Computed values

phonons alone in r2SCAN, at 300 K gives LaTh3Sb4 (No. 65) a mean free path of electrons at 300 K in r2SCAN of 7.7 nm. phonons alone in r2SCAN, at 300 K predicts that V2Ru2Ge (No. 166) has a mean free path of electrons at 300 K in r2SCAN of 8.8 nm. phonons alone in r2SCAN, at 300 K predicts that RhPt3Sb8 (No. 10) has a mean free path of electrons at 300 K in r2SCAN of 19.2 nm. phonons alone in r2SCAN, at 300 K predicts that Er2CuGa (No. 123) has a mean free path of electrons at 300 K in r2SCAN of 4.5 nm. phonons alone in r2SCAN, at 300 K gives La4BiSe3 (No. 47) a mean free path of electrons at 300 K in r2SCAN of 5.3 nm. phonons alone in r2SCAN, at 300 K gives Zr2AlN (P63/mmc) a mean free path of electrons at 300 K in r2SCAN of 7.0 nm. phonons alone in r2SCAN, at 300 K gives HoNi2B (No. 181) a mean free path of electrons at 300 K in r2SCAN of 6.4 nm. phonons alone in r2SCAN, at 300 K predicts that Ti4SiN2 (No. 63) has a mean free path of electrons at 300 K in r2SCAN of 3.8 nm. phonons alone in r2SCAN, at 300 K gives Y8As4S3 (No. 12) a mean free path of electrons at 300 K in r2SCAN of 6.1 nm. phonons alone in r2SCAN, at 300 K predicts that BaThCd4 (P6/mmm) has a mean free path of electrons at 300 K in r2SCAN of 4.8 nm. phonons alone in r2SCAN, at 300 K predicts that CuGa3 (No. 71) has a mean free path of electrons at 300 K in r2SCAN of 8.4 nm. phonons alone in r2SCAN, at 300 K gives Zr5O2 (No. 12) a mean free path of electrons at 300 K in r2SCAN of 4.4 nm. phonons alone in r2SCAN, at 300 K predicts that LaPt8As2 (No. 12) has a mean free path of electrons at 300 K in r2SCAN of 5.2 nm. phonons alone in r2SCAN, at 300 K predicts that Sr2Pd2Au15 (R-3m) has a mean free path of electrons at 300 K in r2SCAN of 12.2 nm. phonons alone in r2SCAN, at 300 K predicts that Ti2Ge (No. 140) has a mean free path of electrons at 300 K in r2SCAN of 7.3 nm. phonons alone in r2SCAN, at 300 K predicts that MgNi2Sb (No. 225) has a mean free path of electrons at 300 K in r2SCAN of 7.3 nm. phonons alone in r2SCAN, at 300 K gives Pd8InTe2 (No. 12) a mean free path of electrons at 300 K in r2SCAN of 9.2 nm. phonons alone in r2SCAN, at 300 K predicts that Mg2Pd7Hg3 (No. 139) has a mean free path of electrons at 300 K in r2SCAN of 19.7 nm. phonons alone in r2SCAN, at 300 K gives BaPd5P3 (No. 63) a mean free path of electrons at 300 K in r2SCAN of 3.6 nm. phonons alone in r2SCAN, at 300 K predicts that NdTh2As3 (No. 71) has a mean free path of electrons at 300 K in r2SCAN of 9.4 nm. phonons alone in r2SCAN, at 300 K gives Nb5Se2S2 (No. 12) a mean free path of electrons at 300 K in r2SCAN of 2.7 nm. phonons alone in r2SCAN, at 300 K predicts that PrAgZn (No. 44) has a mean free path of electrons at 300 K in r2SCAN of 3.2 nm. phonons alone in r2SCAN, at 300 K gives Nb8InC4 (No. 12) a mean free path of electrons at 300 K in r2SCAN of 3.5 nm. phonons alone in r2SCAN, at 300 K predicts that ScIrSi (Pnma) has a mean free path of electrons at 300 K in r2SCAN of 6.1 nm. phonons alone in r2SCAN, at 300 K gives Hf2AlC MAX phase (P63/mmc) a mean free path of electrons at 300 K in r2SCAN of 11.5 nm. phonons alone in r2SCAN, at 300 K predicts that Sc3SnN (No. 221) has a mean free path of electrons at 300 K in r2SCAN of 4.5 nm. phonons alone in r2SCAN, at 300 K predicts that PmHg2Te (No. 63) has a mean free path of electrons at 300 K in r2SCAN of 3.6 nm. phonons alone in r2SCAN, at 300 K predicts that LiMg3Pb2 (Pn-3m) has a mean free path of electrons at 300 K in r2SCAN of 6.5 nm. phonons alone in r2SCAN, at 300 K gives Cu4AuAl (No. 12) a mean free path of electrons at 300 K in r2SCAN of 17.9 nm. phonons alone in r2SCAN, at 300 K predicts that TiCuAl2 (No. 123) has a mean free path of electrons at 300 K in r2SCAN of 13.2 nm. phonons alone in r2SCAN, at 300 K predicts that Y4Mg3Ir2 (No. 10) has a mean free path of electrons at 300 K in r2SCAN of 4.1 nm. phonons alone in r2SCAN, at 300 K gives LaMgCu (No. 189) a mean free path of electrons at 300 K in r2SCAN of 2.1 nm.